{"compound": "amorphous In-Zn oxide (In:Zn = 1:5)", "system": "O atom (bonded to 4 Zn at 1.93 to 2.04 Å), defect-free, quenched sample 5", "method": "HSE06 on r2SCAN geometries", "remark": "such values missed their lab check; a learned potential made the glass; the sign means little, as η is near 1", "¹⁷O QCC (C_Q) [MHz]": -2.67}
{"compound": "zinc-blende gallium monoarsenide", "system": "interstitial H atom next to a Te-on-As substitution, charge 0, C3v symmetry, atom: the defect's H, with 1 Ga as neighbours", "method": "r2SCAN meta-GGA", "highest single-atom vibrational wavenumber with all other atoms frozen [cm-1]": 1696, "ν̃_E (intermediate-stiffness axis, all other atoms fixed) [cm-1]": 744, "ν̃_E (softest axis, all other atoms fixed) [cm-1]": 742}
{"compound": "wurtzite gallium mononitride", "system": "Zn-on-Ga substitution next to an As-on-N substitution, charge 0, spin 1/2, about Cs symmetry, nucleus: N with 3 Ga at 1.92 to 1.93 Å and 1 Zn at 1.96 Å, 3.25 Å from the atom with the most spin, mean of 2 alike", "method": "r2SCAN on HSE06 geometries", "CQ(¹⁴N) [MHz]": -0.68, "net spin within the atom's Voronoi cell [electrons]": 0.075}
{"compound": "HfN (hafnium(III) nitride)", "space_group": "Fm-3m", "system": "Cr impurity, Δμi ≤ 0 and vacancy E_f ≥ 0 as the only bounds on the rich limits, no limits from other compounds", "method": "PBEsol on r2SCAN geometries", "remark": "the same calculation in r2SCAN missed its lab check", "Q (V_Hf mechanism, equilibrium, Hf-rich, from the most stable site) [eV]": 5.12, "equilibrium activation energy for diffusion by the Hf vacancy mechanism, relative to its most stable site (N-rich limit) [eV]": 3.23}
{"compound": "ceria (ceric oxide)", "space_group": "Fm-3m", "system": "Li-on-Ce substitution, Δμi = 0 for all elements, relative to the elemental phases", "method": "r2SCAN with HSE06 band edges", "remark": "not checked against measurements", "defect formation energy at mid-gap [eV]": 9.96, "ground-state defect charge for EF − EV = Eg/2 [e]": -3}
{"compound": "RuTi", "space_group": "Pm-3m", "system": "Cl diffusing interstitially, p(Cl2) = 1 bar, dilute-solution approximation, compound formation neglected", "method": "PBEsol + harmonic transition-state theory on rescaled r2SCAN geometries and vibrations", "remark": "not checked against measurements", "log₁₀ of the permeability Φ (atoms m⁻¹ s⁻¹) at 100 °C": -63.7, "log₁₀ of the permeability Φ (atoms m⁻¹ s⁻¹) at 400 °C": -27.5, "log₁₀ of the permeability Φ (atoms m⁻¹ s⁻¹) at 800 °C": -10.6}
{"compound": "Ta(CH3)2(NH2)Cl2 on N-terminated ε-TaN(10-11)", "method": "rev-vdW-DF2", "remark": "a bond is so stretched that an adsorbate may be little more than its pieces; some starts fell apart, so it may be short-lived", "closest Ta(ads)–N(surf) contact [angstrom]": 2.01}
{"compound": "2H-molybdenum(IV) selenide", "space_group": "P63/mmc", "system": "K-on-Mo substitution", "method": "DD-RSH-CAM", "(0/-) CTL above the VBM [eV]": 0.33, "(0/-) CTL below the CBM [eV]": 1.05, "(-/2-) CTL above the VBM [eV]": 0.75, "(-/2-) CTL below the CBM [eV]": 0.63}
{"compound": "T-phase (P42/nmc) ZrO2 (101) film with 6 layers of metal ions and vacuum on both sides", "system": "indexed using lattice constants 3.6 × 3.6 × 5.2 Å, uncoated, 1 V_O and 2 Zr-site Ga per lateral cell of 45 Å², dopants confined to the outermost cation plane", "method": "PBEsol on r2SCAN+rVV10 geometries", "remark": "not checked against measurements", "E_sol(Ga) per Ga, β-Ga2O3 absorbed, monoclinic ZrO2 expelled [eV per Ga]": 0.304, "doping-induced change in the vacuum level difference (dopant-side surface minus opposite surface) [eV]": 0.13}
{"compound": "gas-phase dissociative electron attachment e⁻ + CrO2H(NMe2) → CrO2(NMe2) + H⁻", "method": "B2GP-PLYP-D3(BJ)//ωB97X-D3(BJ)", "remark": "not checked against measurements; the double hybrid and the other functionals disagree; spin-contaminated", "thermochemical threshold at 0 K [eV]": 3.55}
{"compound": "TiO2-terminated tetragonal SrTiO3 (001), originally clean, after adsorbing 9.9 HF per square nanometre", "system": "A = 1.21 nm² per surface cell", "method": "r2SCAN+rVV10", "remark": "a rebuilt layer, which a real surface needn't reach; from a provisional projection", "average ICOHP of the H-O bonds for added H coordinated to 1 O [eV]": -8.88, "ICOBI_avg (H–O) for added H with 1 H–O bonds": 0.70}
{"compound": "F-terminated Si(111) (one F per top-layer Si atom)", "system": "surface F atom (bonded to B of the adsorbate; 2.7 Å above the adsorbate-free surface's top heavy atom) beside reacted BCl3 (split into BCl2F (with F from the slab, with no bond to the surface) and Cl (on Si)), coverage 0.87 × 10¹⁴ cm⁻²", "method": "r2SCAN ΔSCF on r2SCAN+rVV10 geometries", "remark": "its lab check passed, but had no case like this; an idealized termination; other products may be lower", "EB(F 1s) (adsorbate-free surface E_vac = 0, calibrated to one experimental line) [eV]": 693.08}
{"compound": "the reaction Ir(C2H4)2(Cp)* + O* → Ir(cyclo[CCHCHCHCH])(C2H4)2* + OH* on Ir(100)", "method": "r2SCAN+rVV10//rev-vdW-DF2", "remark": "the same calculation in rev-vdW-DF2 missed its lab check; a lower minimum lies just before the saddle; DFT didn't follow the whole path", "energy barrier measured from the isolated adsorbed reactants [eV]": 0.20}
{"compound": "gaseous Mo(acac)2", "system": "name: bis(acetylacetonato)molybdenum", "method": "G0W0@ωB97X-D3(BJ)//ωB97X-D3(BJ)", "remark": "not checked against measurements", "binding energy of occupied level 7, counted from the highest, with levels of like energy grouped [eV]": 10.3, "binding energy of occupied level 8, counted from the highest, with levels of like energy grouped [eV]": 10.5, "binding energy of occupied level 9, counted from the highest, with levels of like energy grouped [eV]": 11.2, "binding energy of occupied level 10, counted from the highest, with levels of like energy grouped [eV]": 11.6, "binding energy of occupied level 11, counted from the highest, with levels of like energy grouped [eV]": 12.3, "binding energy of occupied level 12, counted from the highest, with levels of like energy grouped [eV]": 12.6}
{"compound": "anatase titanium(IV) oxide", "space_group": "I41/amd", "system": "Co-on-Ti substitution, -1 charge state, spin-2, near-Cs symmetry", "method": "HSE06 hybrid DFT", "total net spin on cobalt atoms [electrons]": 3.21, "total net spin on oxygen atoms [electrons]": 0.71, "total net spin on titanium atoms [electrons]": 0.07}
{"compound": "reactant complex of the gas-phase oxygen transfer Mo(EtCp)2 + N2O → MoO(EtCp)2 + N2", "system": "triplet state", "method": "ωB97X-D3(BJ)", "entropy relative to the separated reactants at 298 K and 1 bar [J/(mol K)]": -128.3, "net Hirshfeld charge on the first reactant moiety [e]": -0.02, "summed atomic spin populations Σρ_spin of the reactant 1 fragment": 1.99}